Simulation summary

PBEsol gives the (11-20) surface of RbAlPH [P63mc] (7.9 Å film) a valence band maximum below the vacuum level of 3.7 eV.

PBEsol gives a neutral vacancy on the cadmium sublattice (site 3 of 4) in Cd₄Hg₃Te₇ [#44] (28-atom supercell, referenced to the pure elements) an energy of formation of 2.5 eV.